First-principles data

Task: estimate the DFT (PBEsol) result for an arsenic dopant on an oxygen site (site 2 of 6) in Sc3ZrO6 (P21/m, #11) (1 out of 24).
Answer: substitution energy E_sub 7.48 eV

Q: What does hybrid DFT (HSE06) give for a calcium dopant on a titanium site in C54 titanium disilicide (1 out of 12)?
A: The substitution energy E_sub is 4.06 eV.

Task: estimate the hybrid DFT (HSE06) result for a copper dopant on an aluminum site (next to 1 C and 3 N) in Al8C3N4 (R-3m, #166) (1 out of 24) (remark: doubtful: it includes the strain energy of another functional's geometry).
Answer: substitution energy E_sub 5.10 eV

Q: What does DFT (PBEsol) give for a niobium dopant on a tantalum site (next to 12 Co, 3 Ta and 1 W) in Ta2WMoCo8 (P3m1, #156) (1 out of 6)?
A: The substitution energy E_sub is 0.20 eV.

Q: What does hybrid DFT (HSE06) give for a cadmium dopant on an aluminum site in V3Al2C (P4132, #213) (1 out of 8) (remark: doubtful: it includes the strain energy of another functional's geometry)?
A: The substitution energy E_sub is 1.52 eV.

Task: estimate the DFT (PBEsol) result for a bromine dopant on a phosphorus site in chalcopyrite cadmium germanium phosphide (I-42d, #122) (1 out of 16).
Answer: substitution energy E_sub 0.58 eV

Task: estimate the DFT (r2SCAN) result for a sodium dopant on a silicon site in orthorhombic platinum silicide (Pnma, #62) (1 out of 16).
Answer: substitution energy E_sub 0.33 eV

Task: estimate the hybrid DFT (HSE06) result for Zn substituting for Si in Pd5SnSi (P4/mmm) (1 in 4).
Answer: substitution energy E_sub 1.77 eV

Q: What does DFT (PBEsol) give for Fe substituting for Ni in Co2NiCuAl4 (P4mm) (1 in 4)?
A: The substitution energy E_sub is 0.55 eV.

Q: What does hybrid DFT (HSE06) give for a titanium dopant on a tungsten site in TaW2Mo2 (R-3m, #166) (1 out of 14)?
A: The substitution energy E_sub is -0.19 eV.

Task: estimate the DFT (r2SCAN) result for a chlorine dopant on a bromine site (next to 3 Mn) in MnFeBr4 (R-3m, #166) (1 out of 16) (remark: doubtful: it includes the strain energy of another functional's geometry).
Answer: substitution energy E_sub -0.70 eV

Task: estimate the hybrid DFT (HSE06) result for a gadolinium dopant on a titanium site in L10 titanium aluminide (1 out of 16).
Answer: substitution energy E_sub 0.10 eV

Task: estimate the DFT (PBEsol) result for Si substituting for In (site 2 of 4) in In4GaAlSb6 (C2) (1 in 12).
Answer: substitution energy E_sub 0.75 eV

Q: What does BEEF-vdW give for a rhenium dopant on a copper site in PtCu3 (Pm-3m, #221) (1 out of 24) (remark: doubtful: it includes the strain energy of another functional's geometry)?
A: The substitution energy E_sub is 1.38 eV.

Task: estimate the PBEsol+D3(BJ) result for an antimony dopant on a tellurium site (next to 1 Cd and 3 Zn) in MgCd2ZnTe4 (R3m, #160) (1 out of 16) (remark: doubtful: it includes the strain energy of another functional's geometry).
Answer: substitution energy E_sub 1.60 eV

Task: estimate the rev-vdW-DF2 result for a bismuth dopant on a silicon site (next to 5 Si, 4 Ta and 1 W) in TaWSi4 (C2/m, #12) (1 out of 24) (remark: doubtful: it includes the strain energy of another functional's geometry).
Answer: substitution energy E_sub 3.69 eV

Task: estimate the hybrid DFT (HSE06) result for a tungsten dopant on a scandium site in YSc2Pt9 (P4/mmm, #123) (1 out of 4) (remark: doubtful: it includes the strain energy of another functional's geometry).
Answer: substitution energy E_sub 3.11 eV

Task: estimate the DFT (r2SCAN) result for Zn substituting for Ga (site 4 of 4) in Ga4Al2P3Sb3 (P3m1) (1 in 12) (remark: doubtful).
Answer: substitution energy E_sub 0.07 eV

Task: estimate the hybrid DFT (HSE06) result for Ge substituting for Ir in B2 IrAl (Pm-3m) (1 in 16).
Answer: substitution energy E_sub 4.10 eV

Q: What does rMS-RPBEl give for a manganese dopant on a chromium site in cubic Laves phase TaCr2 (1 out of 16)?
A: The substitution energy E_sub is -0.09 eV.

Q: What does DFT (r2SCAN) give for a cadmium dopant on a copper site in CuF3 (copper(III) fluoride) (Im-3, #204) (1 out of 8)?
A: The substitution energy E_sub is -1.04 eV.

Task: estimate the DFT (r2SCAN) result for a selenium dopant on an arsenic site (next to 1 Al and 3 Ga) in Ga2Al4N3As3 (P3m1, #156) (1 out of 9).
Answer: substitution energy E_sub 0.11 eV

Task: estimate the DFT (PBEsol) result for a hydrogen dopant on a carbon site (site 1 of 3) in Hf3Zr2C3N2 (Cm, #8) (1 out of 9) (remark: doubtful).
Answer: substitution energy E_sub 1.10 eV

Q: What does DFT (r2SCAN) give for a bismuth dopant on a platinum site in sudovikovite (platinum diselenide) (1 out of 9) (remark: doubtful: it includes the strain energy of another functional's geometry)?
A: The substitution energy E_sub is 1.28 eV.